Simulation summary

When Zn₂CuGaSe₄ [Pmm2] is calculated with DFT-PBEsol, the energy difference ΔE with respect to the I-42m ordered configuration is 35.57 meV atom⁻¹.